Simulation summary

formula & space group & method & magnetic moment per atom [μ_B/atom] \\
\hline
Te4I & R-3m, #166 & rev-vdW-DF2 & 0.00 \\
AgGaSi2As4 & Pc, #7 & r²SCAN & 0.00 \\
Mg4Te3I2 & I-4m2 & r2SCAN+rVV10 & 0.00 \\
bismuth indate & R3c, #161 & HSE06 & 0.00 \\
CdZnSeS & R3m, #160 & HSE06 & 0.00 \\
Ti4TaN4 & I4/m, #87 & r²SCAN & 0.00 \\
W5Be2Si & I4/mcm, #140 & r²SCAN & 0.00 \\
MgZnNi3O8 & R-3m, #166 & r2SCAN+U & 0.00 \\
SiO(SeO3) & C2/m, #12 & r2SCAN+rVV10 & 0.00 \\
CoRhGa6 & Cmmm & r²SCAN & 0.00 \\
BaLaSe2 & R-3m, #166 & PBEsol & 0.00 \\
BaPbTi2O6 & I4mm, #107 & r²SCAN & 0.00 \\
BaIn2Te4 & Cccm, #66 & r2SCAN+rVV10 & 0.00 \\
TiRuP4 & P2/m & HSE06 & 0.00 \\
(C2H6)(CH4)(HCl)2(PClF2) & P1, #1 & r2SCAN+rVV10 & 0.00 \\
MgGa(CN2)2(OH) & Cc & r2SCANh & 0.00 \\